Simulation summary

HSE run on tetragonal TiPbO3, point defect Cr(Ti) finished: distance from the Cr atom to its nearest neighbour, O (charge +1) = 1.57 Å, displacement of the Cr atom from the lattice site (charge +1) = 0.03 Å, distance from the Cr atom to its nearest neighbour, O (charge 0) = 1.67 Å, displacement of the Cr atom from the lattice site (charge 0) = 0.06 Å, distance from the Cr atom to its nearest neighbour, O (charge -1) = 1.87 Å, displacement of the Cr atom from the lattice site (charge -1) = 0.16 Å